Crystal  Symmetry  Theory  Maximum spin magnetic moment on a single atom [μ_B]
Ga₂MnS₂Se₂  P1  vdW-DF2  4.202